Calculated properties

Compound & Space group & System & Method & Remark & Mass-weighted displacement ΔQ between the charge states (+1/0) [amu^½ Å] & Largest displacement of an atom between the charge states (+1/0) [Å] \\
\hline
monoclinic ZrO2 & P21/c & Y on Zr's site, net spin 2 μB at charge +1 and 1 μB at charge 0, in a metastable form at charge +1 & DD-r2SCAN & the same atoms are lower as another defect & 2.57 & 0.16 \\